| Crystal | Space group | Case | observed | Functional | Remark | Result |
|---|---|---|---|---|---|---|
| YSc4In2N7 | Cm | - | - | PBE0 | - | computed largest gap near E_F 2.656 eV; computed energy of the lowest unoccupied state relative to the highest occupied state 2.656 eV |
| Ga2Al2GeO8 | #12 | - | - | DFT (PBE) | - | computed largest gap near E_F 2.820 eV; computed energy of the lowest unoccupied state relative to the highest occupied state 2.820 eV |
| Hf3TiO8 | P-43m | neutral O vacancy (3-fold site), 24-atom cell, from the pure elements | - | DFT (PBEsol) | - | formation energy 6.1 eV |
| NbMoS4 | #187 | - | - | DFT (PBE) | - | density of electronic states g(E) within roughly 0.4 eV on either side of the Fermi level 0.362 states/eV per atom |
| W3MoS6Se2 | P3m1 | neutral Mo-on-W antisite (site 1 of 3), 36-atom cell | - | HSE06@PBE | - | computed largest gap near E_F 1.252 eV; computed energy of the lowest unoccupied state relative to the highest occupied state 1.252 eV |
| CoAl2(001) slab | #10 | 6.3 Å thin film | - | RPBE | - | density of electronic states g(E) within roughly 0.2 eV on either side of the Fermi level 0.623 states/eV per atom |
| NiSi2 | Fm-3m | Bi substituting for Si, 1 in 16 | - | revTPSS | doubtful: it includes the strain energy of another functional's geometry | ΔE_sub 3.0 eV |
| GaAl5P6 | #21 | neutral P interstitial (P_i), supercell size: 24 atoms, reference: pure elements | - | SevenNet-0+D3(BJ) (machine-learned potential) | - | formation energy 2.3 eV |
| GaAl3B2AsP5 | #8 | - | - | WC | doubtful: it includes the strain energy of another functional's geometry | formation energy referenced to the Cm phases of GaAl3B2P6 and GaAl3B2As6 -6.863 meV per atom |
| K2WO4 | C2/m | neutral K vacancy (site 2 of 2), 28-atom cell | - | r2SCAN+D3(BJ) | - | total spin moment m_s of the cell 1 μ_B; maximum site-projected spin moment 0.143 μ_B |
| ordered Ga0.5Al0.5As | #31 | - | - | HSE06@PBE | - | computed bandgap energy 2.0 eV |
| elemental selenium | #152 | neutral vacancy (V_Se), supercell of 27 atoms | - | DFT-LDA | doubtful | total spin moment m_s of the cell 0.001 μ_B |
| ZnHfO3 | #161 | - | - | GW (G0W0 from PBEsol) | - | computed bandgap energy 5.2 eV |
| hcp rhenium | #194 | W at a substitutional site (W_Re), 1/36 substitution | - | DFT (r2SCAN) | - | density of electronic states g(E) within roughly 0.4 eV on either side of the Fermi level 0.797 states/eV per atom |
| rutile GeO2 | P42/mnm | Sb substituting for Ge, 1 in 8 | - | DFT-LDA | doubtful: it includes the strain energy of another functional's geometry | ΔE_sub 2.7 eV |
| WMo2S6 | #8 | two-dimensional structure, 4 layers thick | - | r2SCAN+D3(BJ) | - | cleavage energy 0.5 J m⁻² |
| HfZrTiN3 | P3m1 | neutral Zr-on-Hf antisite, 24-atom cell | - | optB88-vdW | - | density of electronic states g(E) within roughly 0.4 eV on either side of the Fermi level 0.350 states/eV per atom |
| WSSe | #160 | two-dimensional structure, 2 layers thick | - | DFT (PBE) | doubtful | electron affinity (EA) 4.7 eV |
| Ta2O5 | Cmmm | H substituting for O (site 1 of 3), 1 in 20 | undoped Ta2O5 (orthorhombic): band gap 4.1 eV | DFT (PBE) | - | computed largest gap near E_F 2.260 eV; computed energy of the lowest unoccupied state relative to the highest occupied state 0.000 eV |
| MnPtS4 | #10 | - | - | DFT-LDA | - | magnetic moment 0.5 μ_B/atom |
| corundum-type dititanium trioxide(0001) slab | #167 | 6.9 Å thin film | - | DFT (PBE) | doubtful: it includes the strain energy of another functional's geometry | specific surface energy 1.6 J m⁻² |
| RuVO4 | Cmmm | (100) surface, 9.8 Å film | - | DFT (PBEsol) | - | specific surface energy 1.1 J m⁻² |
| Pt2Pd2GeSi3 | Pm | - | - | PET-OMAD-S (machine-learned potential) | - | VRH shear modulus G 61.93 GPa; Hill Young's modulus E_H 165.2 GPa; Poisson's ratio (Voigt–Reuss–Hill average) 0.334 |
| Mo2ReS5Se | #8 | - | - | PBE+D3(BJ) | - | volume 17 Å^3/atom |
| ThPdSn(110) slab | #216 | 11.9 Å thin film | - | PET-OMat-S (machine-learned potential) | - | specific surface energy 1.2 J m⁻² |
| osmium diselenide | - | (001)-oriented film, ~9 Å thick | - | DFT (PBEsol) | - | electron affinity (EA) 4.6 eV |
| Ge2SnSiO8 | #71 | neutral O vacancy (V_O) (next to 1 Ge, 1 Si and 1 Sn), supercell size: 36 atoms, reference: pure elements | - | MACE-MPA-0 (machine-learned potential) | - | formation energy 4.6 eV |
| CuFeTi2O6 | #146 | Ta at the Ti position (Ta_Ti) (site 2 of 2), 1/8 substitution | - | DFT (PBE) | doubtful: it includes the strain energy of another functional's geometry | ΔE_sub 0.4 eV |
| In2GaP3(100) slab | #44 | 8.1 Å thin film | - | SevenNet-0 (machine-learned potential) | - | specific surface energy 0.5 J m⁻² |
| jadeite (NaAlSi2O6) | #15 | - | - | HSE06@PBE | - | computed largest gap near E_F 7.088 eV; computed energy of the lowest unoccupied state relative to the highest occupied state 7.088 eV |
| Hf4Te3SO20 | #6 | - | - | SevenNet-l3i5 (machine-learned potential) | - | volume 18 Å^3/atom |
| VTaC2(10-10) slab | #166 | 3.6 Å thin film | - | DFT (r2SCAN) | - | vacuum work function 3.9 eV |